{"compound": "SrTiO3", "space_group": "No. 99", "system": "using the BaTiO3 cell parameters", "experimental value": "unstrained SrTiO3 (perovskite): band gap 3.2 eV (approximate value)", "method": "optB86b-vdW", "calculated energy band gap [eV]": 1.87}
{"compound": "monoclinic AlNbO4", "space_group": "C2/m", "system": "-2.4% uniaxial strain along [100]", "method": "DFT (PBEsol)", "calculated energy band gap [eV]": 3.50}
{"compound": "Ti3Pd", "space_group": "No. 221", "method": "DFT (r2SCAN)", "calculated energy band gap [eV]": 0.00}
{"compound": "ideal beta-cristobalite SiO2", "system": "uniaxially strained by +1.2% along [001]", "experimental value": "unstrained SiO2 (phase not stated): band gap 9.0 eV (indirect)", "method": "B3LYP", "calculated energy band gap [eV]": 7.32}